First-principles data

compound	symmetry	system	method	result
Ni2 Sn1 Y5	Fmmm	-	r2SCAN	lattice constant a 10.89 Å; lattice constant b 10.89 Å; lattice constant c 13.31 Å
β-NbPt3	-	niobium-site cadmium (Cd_Nb) (site 2 of 2), 1 in 8	r2SCAN	lattice constant a 4.908 Å; lattice constant b 5.588 Å; lattice constant c 9.329 Å; mean distance from the doped site to its 12 nearest neighbours 2.861 Å; change in volume per atom 0.410 %
Ca3 Rh1 Sr1	R-3m	-	r2SCAN	lattice constant a 7.998 Å; lattice constant c 9.780 Å
Ba2 Ga4 Pd1 Pt3	C222	gallium-site germanium (Ge_Ga) (site 3 of 3), 1 in 12	PBEsol	lattice constant a 6.272 Å; lattice constant b 6.369 Å; lattice constant c 10.23 Å; mean distance from the doped site to its 5 nearest neighbours 2.532 Å; change in volume per atom -0.022 %